Calculated properties

According to PBEsol+DMFT, ScNi4Au [F-43m] has a largest long-lived d-shell local moment in the paramagnetic state of 0.173 μ_B and a max. instantaneous d moment of 1.011 μ_B.
At the PBEsol+DMFT level, an Ir_Rh center in RhCo4Al5 [P4/mmm] (1 in 4) shows a largest long-lived d-shell local moment in the paramagnetic state of 0.193 μ_B and a max. instantaneous d moment of 1.334 μ_B.
According to PBEsol+DMFT, Sr2CoO2Cl2 [I4/mmm] has a largest long-lived d-shell local moment in the paramagnetic state of 2.857 μ_B and a max. instantaneous d moment of 2.886 μ_B.
At the PBEsol+DMFT level, Ru2FeAl [R-3m] shows a largest long-lived d-shell local moment in the paramagnetic state of 2.515 μ_B and a max. instantaneous d moment of 2.770 μ_B.
According to PBEsol+DMFT, TiIr2Co3Al2 [P-4m2] has a largest long-lived d-shell local moment in the paramagnetic state of 1.776 μ_B and a max. instantaneous d moment of 1.957 μ_B.
According to PBEsol+DMFT, a neutral Zn-on-C antisite in V4ZnC2S [P-6m2] (32-atom cell) has a largest long-lived d-shell local moment in the paramagnetic state of 0.274 μ_B and a max. instantaneous d moment of 1.875 μ_B.
According to PBEsol+DMFT, the (10-10) surface of D019 Fe3Ge [P63/mmc] (4.4 Å film) has a largest long-lived d-shell local moment in the paramagnetic state of 1.990 μ_B and a max. instantaneous d moment of 2.443 μ_B.
According to PBEsol+DMFT, Cs2RuCl5Br [I4mm] has a largest long-lived d-shell local moment in the paramagnetic state of 1.757 μ_B and a max. instantaneous d moment of 2.137 μ_B.
At the PBEsol+DMFT level, a sheet of MoTlOCl4 [C2] (2 layers) shows a largest long-lived d-shell local moment in the paramagnetic state of 0.899 μ_B and a max. instantaneous d moment of 1.716 μ_B.
According to PBEsol+DMFT, Pt substituting for Ni in Ti4Ni2O [Fd-3m] (1 in 8) has a largest long-lived d-shell local moment in the paramagnetic state of 0.365 μ_B and a max. instantaneous d moment of 1.655 μ_B.
At the PBEsol+DMFT level, a Vac_Ir (q = 0) center (14-fold site) in V3Ir4Al8 [Pm-3m] (30-atom cell) shows a largest long-lived d-shell local moment in the paramagnetic state of 1.098 μ_B and a max. instantaneous d moment of 2.235 μ_B.
At the PBEsol+DMFT level, Pt3Ni2Au [P4/mmm] shows a largest long-lived d-shell local moment in the paramagnetic state of 0.353 μ_B, a max. instantaneous d moment of 1.062 μ_B and a mass enhancement factor of 1.537.